Computed values

When gaseous Zr(SMe)4 (name: tetrakis(methanethiolato)zirconium) is calculated with ωB97X-D3(BJ), the distance between the central Zr atom and a coordinating S atom is 2.404 Å, the minimum S-Zr-S angle is 108 degrees and the θ_max(S–Zr–S) is 111 degrees.